- SnHgS2 (P-1), (010) surface, 10.4 Å film: LDA density of electronic states g(E) within roughly 0.2 eV on either side of the Fermi level 0.389 states/eV per atom
- Ta₃Ge₂ (No. 127), (100) surface, thickness t = 13.6 Å: HSE06 density of electronic states g(E) within roughly 0.2 eV on either side of the Fermi level 0.325 states/eV per atom
- Sc₂FeCo₃, (10-10)-oriented slab, slab thickness of about 8 Å, surface indexed in the ordered cell: PBEsol density of electronic states g(E) within roughly 0.2 eV on either side of the Fermi level 1.212 states/eV per atom, spin polarization P close to the Fermi level -48.45 %, maximum atom-resolved spin moment 2.062 Bohr magnetons
- ScAgGa (No. 71), (100) surface, thickness t = 6.7 Å: PBEsol density of electronic states g(E) within roughly 0.2 eV on either side of the Fermi level 0.970 states/eV per atom
- Y6Ru5Ag, (001) film, about 7 Å thick ({110} on the underlying cubic axes), with Os for the outermost Ru: PBEsol density of electronic states g(E) within roughly 0.2 eV on either side of the Fermi level 1.242 states/eV per atom
- SbSe2 (R-3m): PBEsol+D3(BJ) density of electronic states g(E) within roughly 0.2 eV on either side of the Fermi level 0.626 states/eV per atom
- Ba₂LaRhO₆ (No. 225), (110) surface, thickness t = 12.0 Å: PBEsol density of electronic states g(E) within roughly 0.2 eV on either side of the Fermi level 0.412 states/eV per atom, spin polarization P close to the Fermi level -76.05 %, maximum atom-resolved spin moment 1.007 Bohr magnetons
- Ta3Nb4Mn (P4/mmm), (110) surface, 11.3 Å film: r2SCAN (remark: doubtful: the cells may be in different spin or electronic states, so their differences needn't come from the stated change) density of electronic states g(E) within roughly 0.2 eV on either side of the Fermi level 1.110 states/eV per atom
- TiNbMoCo (No. 44), (100) surface, thickness t = 6.4 Å: r2SCAN density of electronic states g(E) within roughly 0.2 eV on either side of the Fermi level 0.894 states/eV per atom, spin polarization P close to the Fermi level 4.56 %, maximum atom-resolved spin moment 1.417 Bohr magnetons
- CrP₄, (001)-oriented slab, about 11 Å thick, with arsenic in place of the outermost phosphorus: vdW-DF-cx density of electronic states g(E) within roughly 0.2 eV on either side of the Fermi level 0.286 states/eV per atom, spin polarization P close to the Fermi level -3.88 %, maximum atom-resolved spin moment 1.503 Bohr magnetons
- Au5Ag (Cmmm): SOGGA density of electronic states g(E) within roughly 0.2 eV on either side of the Fermi level 0.303 states/eV per atom
- Mg₃TiRh₄ (No. 166), (10-10) surface, thickness t = 5.0 Å: PBEsol density of electronic states g(E) within roughly 0.2 eV on either side of the Fermi level 0.560 states/eV per atom